Calculated properties

HSE06 on r²SCAN geometries gives an O atom (bonded to 1 In and 3 Zn; 3.43 Å from the defect) at an O vacancy (charge +2; the missing O was bonded to 3 In and 1 Zn; nearest metals In at 2.3 Å, Zn at 2.4 Å, In at 2.7 Å, In at 2.8 Å and In at 3.0 Å) in amorphous indium zinc oxide with an atomic In:Zn ratio of 2:1 (remark: such values missed their lab check; a learned potential made the glass; includes a lasting rearrangement of the glass) a quadrupole coupling C_Q of ¹⁷O of 2.07 MHz. r2SCAN predicts that an O atom (bonded to 1 Ga and 3 Zn; 3.30 Å from the defect) at an O vacancy (charge +2; the missing O was bonded to 2 Ga and 1 Zn; nearest metals Ga at 1.9 Å, Zn at 2.0 Å, Ga at 2.7 Å, Ga at 3.3 Å and Zn at 3.4 Å) in amorphous gallium zinc oxide with an atomic Ga:Zn ratio of 1:1 (remark: such values missed their lab check; a learned potential made the glass) has a quadrupole coupling C_Q of ¹⁷O of 1.51 MHz and a field-gradient asymmetry η of 0.88. LAK on r²SCAN geometries gives an O atom (bonded to 3 In and 1 Ga; 3.84 Å from the defect) at an O vacancy (charge +2; the missing O was bonded to 1 In and 2 Ga; nearest metals Ga at 1.8 Å, In at 2.1 Å, Ga at 2.6 Å, Ga at 3.2 Å and In at 3.3 Å) in amorphous indium gallium oxide with an atomic In:Ga ratio of 1:2 (remark: such values missed their lab check; a learned potential made the glass; includes a lasting rearrangement of the glass) a quadrupole coupling C_Q of ¹⁷O of 2.66 MHz. LAK on r²SCAN geometries predicts that an O atom (bonded to 3 In and 1 Zn; 3.48 Å from the defect) at an O vacancy holding one H (charge -1; as H on metal; the missing O was bonded to 1 In, 1 Ga and 2 Zn; nearest metals In at 2.0 Å, Zn at 2.0 Å, Zn at 2.1 Å, Ga at 2.2 Å and Zn at 3.4 Å) in amorphous InGaZnO_x (In/Ga/Zn molar ratio 1/1/2) (remark: such values missed their lab check; a learned potential made the glass; metals trap two of the electrons, and in HSE06 such forms are almost never as stable as charge +1) has a quadrupole coupling C_Q of ¹⁷O of 1.10 MHz. r2SCAN predicts that an O atom (bonded to 3 Ga; 3.36 Å from the defect) at an O vacancy (charge +2; the missing O was bonded to 3 Ga; nearest metals Ga at 1.8 Å, Ga at 2.4 Å, Ga at 2.6 Å, Ga at 2.9 Å and Ga at 3.3 Å) in amorphous gallium zinc oxide with an atomic Ga:Zn ratio of 5:1 (remark: such values missed their lab check; a learned potential made the glass; includes a lasting rearrangement of the glass) has a quadrupole coupling C_Q of ¹⁷O of 5.47 MHz and a field-gradient asymmetry η of 0.44. r2SCAN gives an O atom (bonded to 2 In and 1 Zn; 3.71 Å from the defect) at an O vacancy holding one H (charge -1; as H on metal; the missing O was bonded to 2 In and 2 Zn; nearest metals In at 1.4 Å, In at 2.3 Å, Zn at 2.4 Å, Zn at 3.1 Å and Zn at 3.1 Å) in amorphous InGaZnO_x (In/Ga/Zn molar ratio 2/1/3) (remark: such values missed their lab check; a learned potential made the glass; it may ionize in a larger cell; metals trap two of the electrons, and in HSE06 such forms are almost never as stable as charge +1) a quadrupole coupling C_Q of ¹⁷O of 4.97 MHz and a field-gradient asymmetry η of 0.11. LAK on r²SCAN geometries gives an O atom (neighbours Ga at 2.08 Å (which has 5 O), In at 2.17 Å (4 O), In at 2.25 Å (5 O), In at 2.32 Å (6 O); 3.05 Å from the defect) at an O vacancy (charge +2; the missing O was bonded to 3 In; nearest metals In at 2.3 Å, In at 2.6 Å, Ga at 2.9 Å, In at 3.3 Å and Ga at 3.4 Å) in amorphous indium gallium oxide with an atomic In:Ga ratio of 2:1 (remark: such values missed their lab check; a learned potential made the glass) a quadrupole coupling C_Q of ¹⁷O of 5.08 MHz and a field-gradient asymmetry η of 0.78. LAK on r²SCAN geometries predicts that an O atom (bonded to 4 In; 3.54 Å from the defect) at an O vacancy (charge +2; the missing O was bonded to 4 In; nearest metals In at 2.1 Å, In at 2.3 Å, In at 2.6 Å, In at 2.7 Å and In at 3.3 Å) in amorphous form of In2O3 (remark: such values missed their lab check; a learned potential made the glass) has a quadrupole coupling C_Q of ¹⁷O of -1.13 MHz. HSE06 on r²SCAN geometries predicts that an O atom (bonded to 1 In and 2 Ga; 3.40 Å from the defect) at an O vacancy holding two H (charge 0; as two H on metals; the missing O was bonded to 3 In and 1 Ga; nearest metals In at 1.9 Å, In at 2.1 Å, Ga at 2.4 Å, In at 2.5 Å and In at 3.9 Å) in amorphous indium gallium oxide with an atomic In:Ga ratio of 1:1 (remark: such values missed their lab check; a learned potential made the glass) has a quadrupole coupling C_Q of ¹⁷O of 5.75 MHz. HSE06 on r²SCAN geometries gives an O atom (bonded to 3 In and 1 Zn; 3.29 Å from the defect) at an O vacancy with one H 2.8 Å away (charge -1; as H on metal; the missing O was bonded to 2 In, 1 Ga and 1 Zn; the metals nearest to the vacant site are In at 1.5 Å, In at 2.1 Å, Zn at 2.2 Å, Ga at 2.2 Å and Ga at 3.4 Å) in amorphous InGaZnO_x (In/Ga/Zn molar ratio 3/1/2) (remark: such values missed their lab check; a learned potential made the glass; metals trap two of the electrons, and in HSE06 such forms are almost never as stable as charge +1) a quadrupole coupling C_Q of ¹⁷O of 3.06 MHz. LAK on r²SCAN geometries gives an O atom (bonded to 2 In, 1 Ga and 1 Zn at 2.00 to 2.29 Å) in amorphous InGaZnO_x (In/Ga/Zn molar ratio 3/1/1) (defect-free, quenched sample 8) (remark: such values missed their lab check; a learned potential made the glass) a quadrupole coupling C_Q of ¹⁷O of 2.36 MHz. HSE06 on r²SCAN geometries predicts that an O atom (bonded to 4 In; 3.51 Å from the defect) at an O vacancy with one H 3.4 Å away (charge -1; as H on metal; the missing O was bonded to 3 In and 1 Zn; the metals nearest to the vacant site are In at 1.7 Å, In at 2.0 Å, In at 2.4 Å, In at 2.5 Å and Zn at 3.7 Å) in amorphous In-Zn oxide (In:Zn = 5:1) (remark: such values missed their lab check; a learned potential made the glass; the structure isn't a minimum in HSE06; it may ionize in a larger cell; metals trap two of the electrons, and in HSE06 such forms are almost never as stable as charge +1) has a quadrupole coupling C_Q of ¹⁷O of 2.94 MHz. LAK on r²SCAN geometries predicts that an O atom (bonded to 2 In and 1 Zn; 3.98 Å from the defect) at interstitial H (charge +1; as a hydroxyl; nearest metals Zn at 2.4 Å, Zn at 2.4 Å, Zn at 2.7 Å, In at 2.8 Å and Ga at 2.9 Å) in low-density amorphous structure of InGaZnO4 at 5.24 grams per cubic centimetre (remark: such values missed their lab check; a learned potential made the glass; includes a lasting rearrangement of the glass) has a quadrupole coupling C_Q of ¹⁷O of 4.67 MHz. r2SCAN gives an O atom (bonded to 3 Ga; 2.93 Å from the defect) at an O vacancy (charge 0; the missing O was bonded to 3 Ga; nearest metals Ga at 1.5 Å, Ga at 2.0 Å, Ga at 2.1 Å, In at 3.5 Å and Ga at 3.7 Å) in amorphous In-Ga oxide (In:Ga = 1:5) (remark: such values missed their lab check; a learned potential made the glass) a quadrupole coupling C_Q of ¹⁷O of 4.57 MHz and a field-gradient asymmetry η of 0.69. LAK on r²SCAN geometries gives an O atom (bonded to 2 In and 2 Zn at 1.98 to 2.24 Å) in amorphous In-Zn oxide (In:Zn = 1:3) (defect-free, quenched sample 6) (remark: such values missed their lab check; a learned potential made the glass) a quadrupole coupling C_Q of ¹⁷O of 2.68 MHz. r²SCAN with semicore states predicts that an O atom (bonded to 3 In and 1 Ga at 2.02 to 2.36 Å) in amorphous indium gallium oxide with an atomic In:Ga ratio of 3:1 (defect-free, quenched sample 8) (remark: such values missed their lab check; a learned potential made the glass) has a quadrupole coupling C_Q of ¹⁷O of 2.01 MHz.